First-principles data

Formula; Space group; System; Functional; Remark; Result
rhombohedral ordered MgSn0.5Si0.5O3; No. 146; -; PBE+U; -; calculated smallest direct gap 3.487 eV
ThZn2; P6/mmm; -; LAK; doubtful: it includes the strain energy of another functional's geometry; energy of formation -0.29 eV per atom
monoclinic TaTi2HfSi8; No. 6; at 2 gigapascals; r2SCAN meta-GGA; -; "lattice constant a 7.110 Å; lattice constant b 3.584 Å; lattice constant c 7.125 Å; density 6.420 g/cm³; mean distance to the nearest neighbour 2.501 Å; shortest distance from Ta to its first shell of neighbours 2.614 Å"
rhombohedral ordered Hf0.8Zr0.2N; No. 166; -; PET-OMat-S (machine-learned potential); without LO-TO splitting; top optical phonon 513 cm⁻¹